Relaxed structures from a DFT study of interstitial O near the interface of HfO2/SiO2 on Si(110)

They can include metastable forms and reference structures, such as a clean host or a free molecule. Learned potentials proposed many of the starting structures, and made any amorphous part.

A periodic cell (H8Hf68O261Si244, charge -1, net moment 1 μB), relaxed in HSE06:
581
Lattice="10.8885 11.549 0 -10.8885 11.549 0 -0.6497 0.8591 35.8661" pbc="T T T"
Si 2.398 5.858 0.189
Si 2.395 17.405 0.191
Si -2.873 6.001 0.296
Si 1.172 7.91 0.33
Si -4.182 7.975 0.272
Si 6.709 7.974 0.276
Si -8.346 9.862 0.258
Si 2.544 9.861 0.258
Si -2.99 10.039 0.343
Si 7.9 10.038 0.346
Si -2.872 17.547 0.3
Si 1.171 19.459 0.333
Si -4.129 15.511 0.368
Si 6.761 15.512 0.365
Si 1.109 3.943 0.549
Si -4.393 11.93 0.531
Si 6.497 11.93 0.531
Si -2.785 13.597 0.53
Si 8.105 13.598 0.528
Si -8.302 13.687 0.478
Si 2.586 13.685 0.478
Si -9.656 11.775 0.569
Si 1.231 11.773 0.571
Si 1.108 15.491 0.553
Si 3.922 5.963 2.096
Si 3.922 17.512 2.092
Si -5.589 7.907 2.191
Si 5.302 7.906 2.195
Si -7.006 9.799 2.231
Si 3.885 9.798 2.23
Si -1.556 5.98 2.285
Si -0.173 7.918 2.286
Si -1.564 9.855 2.269
Si -5.542 15.617 2.284
Si 5.347 15.617 2.282
Si -1.556 17.528 2.288
Si -0.173 19.467 2.292
Si -1.564 21.403 2.275
Si -1.452 2.099 2.426
Si -5.714 11.756 2.405
Si 5.177 11.754 2.405
Si -1.455 13.647 2.431
Si -6.962 13.728 2.387
Si 3.927 13.726 2.386
Si -0.125 0.171 2.457
Si -0.197 4.058 2.452
Si -0.126 11.72 2.459
Si -0.199 15.604 2.456
Si 2.59 5.989 4.129
Si 2.582 17.535 4.118
Si -2.887 5.996 4.218
Si -4.276 7.894 4.165
Si 1.183 7.889 4.204
Si 6.61 7.892 4.172
Si -8.328 9.795 4.202
Si -2.901 9.81 4.206
Si 2.562 9.792 4.202
Si 7.987 9.807 4.213
Si -4.256 11.735 4.244
Si 6.636 11.735 4.243
Si -4.238 15.622 4.236
Si 6.655 15.621 4.231
Si -2.889 17.545 4.217
Si 1.182 19.441 4.214
Si 1.201 4.094 4.309
Si -9.647 11.736 4.311
Si 1.242 11.732 4.313
Si -8.356 13.711 4.274
Si -2.914 13.67 4.264
Si 2.535 13.706 4.274
Si 7.98 13.669 4.261
Si 1.2 15.637 4.314
Si -1.534 5.988 6.144
Si 3.896 5.98 6.123
Si -5.617 7.89 6.096
Si -0.152 7.892 6.14
Si 5.273 7.884 6.107
Si -6.959 9.815 6.126
Si -1.534 9.809 6.133
Si 3.931 9.808 6.127
Si 5.271 11.744 6.142
Si -5.624 11.756 6.143
Si -5.613 15.619 6.142
Si 5.279 15.611 6.135
Si -1.54 17.535 6.145
Si 3.908 17.526 6.092
Si -1.538 21.359 6.146
Si -1.524 2.134 6.177
Si -0.166 4.071 6.222
Si -0.176 11.743 6.166
Si 10.711 11.742 6.161
Si -6.965 13.694 6.16
Si -1.534 13.677 6.183
Si 3.929 13.683 6.158
Si -0.178 15.614 6.222
Si -0.159 19.441 6.151
Si -4.286 7.889 8.024
Si 1.238 7.89 8.035
Si 6.588 7.886 8.047
Si -2.936 9.822 8.036
Si -9.667 11.75 8.024
Si 1.225 11.738 8.031
Si -2.918 17.531 8.041
Si 1.212 4.067 8.137
Si -2.905 5.984 8.051
Si 2.608 5.967 8.133
Si -8.316 9.826 8.058
Si 2.579 9.818 8.062
Si 7.962 9.801 8.061
Si -4.274 11.762 8.058
Si 6.627 11.751 8.053
Si -8.326 13.689 8.078
Si -2.906 13.689 8.105
Si 2.567 13.679 8.075
Si 7.99 13.676 8.095
Si -4.278 15.607 8.079
Si 1.2 15.595 8.138
Si 6.632 15.601 8.059
Si 2.566 17.51 8.058
Si 1.223 19.452 8.056
Si -1.473 5.996 9.911
Si -5.664 7.883 9.935
Si -0.166 7.938 9.903
Si -1.56 9.827 9.932
Si -0.189 11.726 9.872
Si -1.484 17.543 9.896
Si -0.195 23.28 9.86
Si -1.498 2.12 9.999
Si 5.198 7.831 9.95
Si -6.99 9.83 10.02
Si 3.92 9.812 10.017
Si 5.259 11.745 9.958
Si -5.641 11.766 9.969
Si -7.002 13.707 10.024
Si -1.485 13.663 10.001
Si 3.89 13.682 10.021
Si -5.639 15.638 10.003
Si 5.301 15.576 10.002
Si 3.902 17.475 10.019
Si -0.148 19.462 9.957
Si -1.538 21.367 9.963
Si -0.169 4.06 10.053
Si -0.171 15.618 10.067
Si 3.774 5.947 10.221
Si 6.692 7.882 11.747
Si -9.769 11.731 11.744
Si -2.796 6.005 11.808
Si -4.21 7.858 11.754
Si 1.165 7.997 11.807
Si 1.125 11.749 11.765
Si -4.234 11.763 11.839
Si 6.661 11.761 11.826
Si -4.035 15.551 11.752
Si 6.86 15.575 11.792
Si -2.821 17.54 11.776
Si -8.391 9.833 11.948
Si -2.891 9.801 11.878
Si 8.028 9.819 11.917
Si 2.53 9.877 11.948
Si -8.524 13.714 11.856
Si 2.366 13.73 11.854
Si 1.226 19.408 11.867
Si -2.778 13.588 11.96
Si 8.094 13.598 11.962
Si 2.536 17.488 11.977
Si 0.972 4.021 12.12
Si 1.027 15.623 12.12
Si 2.229 6.003 12.528
Si -5.46 15.61 13.515
Si 5.378 15.645 13.519
Si -5.75 11.966 13.594
Si 5.151 11.959 13.582
Si -7.039 13.899 13.596
Si 3.85 13.882 13.591
Si -5.52 7.997 13.658
Si 5.405 7.992 13.663
Si -1.403 9.575 13.713
Si -6.812 9.907 13.71
Si 4.096 9.897 13.74
Si -0.146 11.601 13.701
Si -0.151 23.267 13.68
Si -1.628 17.517 13.776
Si 4.066 17.542 13.786
Si -0.107 19.314 13.768
Si -1.405 21.239 13.82
Si -1.688 5.993 13.863
Si 4.16 5.974 13.861
Si 0.212 7.416 13.904
O 1.333 6.214 14.014
Si -1.702 1.888 14.102
Si -0.515 3.964 14.138
Si -1.648 13.4 14.086
Si -0.454 15.518 14.132
O 1.163 11.621 14.741
O -9.68 11.888 14.659
H 5.894 12.211 14.818
H -2.746 6.166 14.895
O 6.38 8.346 14.939
H -5.038 12.149 14.862
H -2.612 17.725 14.874
O -4.567 8.332 14.956
O 3.305 14.319 15.121
O -7.534 14.351 15.138
O 0.613 8.319 15.226
O -2.119 9.222 15.163
O -5.132 15.381 15.165
O 5.637 15.507 15.19
O 0.798 19.324 15.177
O -7.078 9.682 15.334
O 3.505 17.013 15.278
O -2.138 20.923 15.273
O 3.769 5.484 15.422
O 3.88 9.71 15.377
O -2.634 13.028 15.382
O 8.221 12.997 15.398
O 0.163 4.126 15.666
O 0.207 15.776 15.654
Si 4.114 15.575 15.833
Si -3.573 9.186 15.885
Si 7.276 9.238 15.924
Si -6.625 15.532 15.866
O -3.938 10.756 16.091
O 6.826 10.785 16.142
Si -9.646 11.531 16.218
Si 1.239 11.594 16.337
O 0.424 21.693 16.336
Si 0.895 20.163 16.541
Si -3.242 12.134 16.608
Si 7.605 12.128 16.633
Si 0.833 8.81 16.714
Si -7.472 9.884 16.862
Si 3.447 9.949 16.887
O 0.344 10.351 16.87
O -8.204 11.331 16.907
O 2.731 11.405 16.915
O 0.63 12.928 16.931
O -10.39 12.669 17.028
Si -0.176 4.444 17.19
O 2.375 8.768 17.2
Si -0.165 16.071 17.184
O 2.385 20.21 17.171
O -3.641 8.458 17.316
O 7.195 8.49 17.341
O -1.517 16.958 17.339
O -1.512 5.354 17.363
O 4.056 15.472 17.426
O -4.354 12.931 17.508
O 6.536 12.97 17.541
O -6.686 15.365 17.455
O -2.062 11.716 17.636
O -0.047 7.984 17.749
O 8.779 11.652 17.651
O -0.09 19.602 17.666
O 1.019 5.196 17.992
O 1.027 16.831 17.977
O -0.505 3.126 18.065
O -6.38 9.885 18.059
O 4.522 9.932 18.102
O -0.504 14.766 18.078
Si 0.473 1.907 18.407
Si 0.495 13.556 18.39
O -3.854 17.449 18.638
Si -2.251 5.735 18.72
O -3.839 5.878 18.66
Si -2.266 17.318 18.7
O -8.953 13.848 19.003
O 1.937 13.943 19.032
Si -4.36 13.343 19.083
Si 6.521 13.358 19.119
O -1.912 7.306 19.195
Hf -4.012 7.947 19.152
O -1.919 18.887 19.165
Hf -4.048 19.497 19.163
Si -0.421 19.563 19.22
Si -0.409 7.962 19.299
O -3.604 14.729 19.307
Hf -7.223 15.237 19.329
Hf 3.662 15.287 19.342
O 7.306 14.723 19.359
Hf -1.713 11.132 19.461
Hf 9.118 11.138 19.498
Si 1.23 5.48 19.59
Si -6.648 9.489 19.628
Si 4.218 9.489 19.649
O -0.051 12.562 19.585
Si 1.24 17.113 19.578
O -0.097 0.995 19.656
O -6.093 7.916 19.668
O 4.76 7.912 19.658
O 2.817 5.529 19.794
O -3.135 9.637 19.833
O -5.86 13.572 19.759
O 5.015 13.616 19.762
O 2.826 17.127 19.804
O 7.707 9.632 19.878
O -3.573 12.18 19.945
O 0.566 6.909 20.027
O -0.489 9.412 20.009
O 7.266 12.171 19.987
O 0.592 18.561 19.965
O -0.523 20.991 19.974
O -1.884 4.969 20.099
O -8.129 9.805 20.135
O 2.732 9.812 20.132
O -1.915 16.549 20.08
O 0.58 4.303 20.485
O 0.557 15.969 20.483
O -5.882 16.33 20.501
O 5.022 16.353 20.521
Hf -3.889 4.564 20.738
O 5.229 10.119 20.741
O -5.614 10.16 20.665
Hf -3.907 16.101 20.704
O -4.171 6.739 21.015
O -4.207 18.275 21.007
Hf -9.271 13.012 21.07
Hf 1.629 13.028 21.064
O -7.871 14.478 21.125
O 3.015 14.516 21.14
Hf 4.484 6.644 21.406
Hf 4.516 18.213 21.426
O -1.822 11.309 21.503
O 9.033 11.275 21.542
Hf -3.946 10.786 21.551
Hf 6.911 10.756 21.6
O -7.714 12.023 21.805
O 3.186 12.042 21.788
Hf -0.784 4.617 21.927
Hf -0.803 16.287 21.925
O 3.082 7.968 22.015
O -10.163 11.196 21.995
O 0.734 11.215 21.984
Hf -6.282 13.633 21.967
Hf 4.601 13.661 21.976
O -4.493 14.606 22.047
O 3.11 19.528 22.034
O -1.323 7.492 22.122
Hf -8.398 9.999 22.141
Hf 2.49 10.007 22.139
O 6.399 14.62 22.077
O -1.35 18.954 22.102
Hf -0.881 9.467 22.242
Hf -0.902 20.958 22.228
O -2.79 5.042 22.521
O -2.845 16.58 22.519
O -3.094 9.238 22.571
O -5.215 11.988 22.617
O 5.665 12.011 22.63
O -3.091 20.742 22.586
O -1.451 2.851 22.711
O -1.417 14.489 22.701
O 1.009 2.159 22.821
O 3.391 5.58 22.782
Hf -3.131 7.142 22.802
O 1.029 13.711 22.82
O 3.417 17.143 22.799
Hf -3.178 18.665 22.811
O 0.948 20.321 22.93
O 0.509 5.548 22.979
O 0.959 8.803 22.96
O 0.542 17.112 23.002
O -5.263 7.406 23.109
O 5.592 7.396 23.1
Hf 10.145 12.405 23.238
Hf -0.748 12.465 23.229
Hf 1.774 6.981 23.437
Hf 1.801 18.535 23.458
O -7.129 14.438 23.712
O 3.764 14.449 23.726
Hf -3.303 14.492 23.735
O -7.093 10.02 23.76
O 3.783 10.022 23.76
Hf 7.578 14.427 23.765
O -1.1 10.535 23.897
O 8.238 12.498 23.906
O -2.65 12.576 23.85
O -1.091 22.017 23.89
O -4.914 16.241 24.45
O 5.98 16.228 24.46
Hf -6.881 16.382 24.515
Hf 4.018 16.39 24.532
Hf -5.999 8.495 24.624
Hf 4.868 8.488 24.62
O -4.597 10.123 24.649
O 6.278 10.118 24.625
Hf -5.906 11.678 24.571
Hf 4.961 11.671 24.574
Hf -8.97 13.836 24.73
Hf 1.913 13.857 24.733
O -2.56 6.724 24.753
O 3.32 7.111 24.824
O -4.831 13.425 24.794
O 6.055 13.408 24.813
O -2.559 18.262 24.752
O 3.345 18.669 24.846
O -10.675 12.678 25.005
O 0.191 12.73 25.008
O 2.089 4.269 25.26
O -7.745 12.322 25.255
O 3.125 12.331 25.253
O 2.093 15.835 25.27
O 0.684 6.792 25.356
Hf -2.61 10.529 25.416
Hf 8.276 10.538 25.408
O 0.697 18.361 25.368
O -2.941 15.079 25.648
O -2.94 3.51 25.654
Hf -3.741 5.444 26.011
O -5.02 7.084 26.008
O -1.197 9.193 25.977
Hf -3.748 16.998 26.017
O -5.032 18.639 25.998
O -1.214 20.74 26
Hf -1.09 7.319 26.113
Hf -1.091 18.869 26.117
O -1.995 12.027 26.461
O 8.913 12.011 26.477
O 3.895 5.41 26.644
O -6.378 9.231 26.598
O 4.491 9.227 26.591
O -5.626 11.806 26.635
O 5.232 11.802 26.635
Hf -4.44 13.894 26.736
O 3.896 16.963 26.659
Hf 1.758 5.671 26.792
Hf 6.436 13.895 26.753
Hf 1.756 17.229 26.807
O -9.28 13.598 26.88
O 1.602 13.608 26.886
Hf -0.098 12.085 27.041
O -3.514 9.853 27.095
O 7.349 9.874 27.079
Hf -10.974 12.068 27.051
O -6.475 14.11 27.204
O 4.407 14.114 27.216
O -2.3 6.125 27.323
O -2.308 17.686 27.329
O -9.146 10.832 27.377
O 1.728 10.842 27.37
Hf -7.629 12.35 27.408
Hf 3.244 12.353 27.41
O -4.657 15.822 27.41
O 6.233 15.823 27.414
Hf -6.43 7.34 27.461
Hf 4.448 7.336 27.458
O 0.15 4.68 27.571
O 2.435 7.539 27.601
O 0.146 16.231 27.575
O 2.446 19.093 27.612
Hf -5.17 10.209 27.917
Hf 5.697 10.208 27.912
O -0.139 7.43 27.982
O -0.127 18.969 27.984
Hf 1.112 9.044 28.267
Hf 1.121 20.588 28.276
Hf -6.485 15.733 28.424
Hf 4.4 15.743 28.43
O -0.415 1.763 28.478
O 2.464 4.556 28.465
O -0.498 10.466 28.48
O -4.05 13.179 28.507
O 6.836 13.157 28.508
O -0.427 13.321 28.472
O 2.459 16.108 28.478
O -0.486 22.007 28.492
Hf 1.042 3.052 28.697
Hf 1.037 14.603 28.703
O -5.551 8.509 28.94
O 5.329 8.504 28.932
Hf -1.116 5.68 28.981
O -6.596 11.44 29.012
O 4.279 11.439 29.014
Hf -1.121 17.23 28.983
O -5.989 17.614 29.027
O 4.903 17.619 29.034
O -8.252 13.384 29.262
O 2.627 13.384 29.269
O -2.63 4.628 29.731
O -2.837 11.298 29.68
O 8.064 11.295 29.692
O -2.635 16.177 29.733
Si -1.366 10.657 29.845
Si -1.355 22.203 29.856
Si -3.573 12.711 29.964
Si 7.317 12.702 29.968
O 0.195 4.344 30.133
O 1.741 8.96 30.07
O 0.19 15.896 30.137
O 1.748 20.508 30.079
O -6.21 14.847 30.324
O 4.68 14.847 30.326
O -1.639 9.191 30.366
O -1.633 20.739 30.378
O -1.162 6.753 30.641
Hf -5.529 7.232 30.64
Hf 5.356 7.229 30.633
Hf -6.785 12.691 30.59
Hf 4.101 12.692 30.59
O -2.554 13.75 30.633
O 8.331 13.749 30.631
O -1.167 18.3 30.646
O -0.459 11.508 30.868
O -4.86 12.464 30.898
O 6.027 12.456 30.898
O -0.445 23.053 30.876
O -3.666 7.583 31.024
O -3.67 19.136 31.018
Si -2.717 3.749 31.073
Si -2.718 15.298 31.075
Si -2.104 7.917 31.212
Si -2.108 19.464 31.217
O -6.898 8.398 31.39
O 3.985 8.396 31.377
Si 2.393 8.492 31.492
Si 2.398 20.04 31.502
O 0.425 13.876 31.648
O 0.43 2.326 31.653
Si 0.053 3.907 31.706
Si 0.049 15.457 31.708
Si -5.698 15.6 31.721
Si 5.193 15.6 31.723
O -6.049 17.148 31.703
O 4.841 17.148 31.706
O 1.787 7.052 31.915
O -4.101 15.455 31.882
O 6.79 15.456 31.881
O 1.794 18.599 31.92
O -1.498 4.09 32.107
O -7.59 11.781 32.128
O 3.296 11.785 32.129
Si -11.102 12.458 32.141
Si -0.221 12.458 32.135
O -1.501 15.641 32.111
O 1.104 4.671 32.66
O 1.994 9.525 32.653
O 1.101 16.219 32.663
O 1.994 21.072 32.662
O -1.908 8.323 32.764
O -6.462 14.667 32.827
O 4.429 14.666 32.828
O -1.919 19.866 32.771
O -1.603 12.663 32.939
O 9.289 12.661 32.939
Si -8.602 11.033 33.145
Si 2.282 11.034 33.14
O -10.016 11.799 33.119
O 0.866 11.796 33.109
Si 1.284 6.206 33.185
Si 1.285 17.753 33.188
O -0.187 6.622 33.671
O -0.185 18.173 33.672
Si -1.312 7.678 34.095
Si -1.315 19.223 34.1
O 2.266 6.422 34.475
Si -1.926 12.7 34.514
Si 8.963 12.701 34.514
Si -6.53 14.618 34.458
Si 4.359 14.617 34.458
O 2.266 17.967 34.479
O -8.14 10.935 34.706
O 2.741 10.936 34.702
O -2.47 6.891 34.898
H -5.728 8.801 34.943
H 5.163 8.8 34.947
O -2.719 11.335 34.9
O 8.174 11.335 34.904
O -2.738 14.042 34.937
O 8.148 14.042 34.932
O -8.071 14.625 34.94
O 2.817 14.624 34.94
O -2.468 18.43 34.903
O -0.626 8.831 34.998
O 5.04 13.249 35.007
O -5.848 13.25 35.006
O -5.767 15.965 34.96
O 5.121 15.964 34.959
O -0.632 20.377 35.004
O -0.509 1.249 35.24
O -0.509 12.79 35.24
H -0.48 4.627 35.274
H -0.483 16.177 35.279
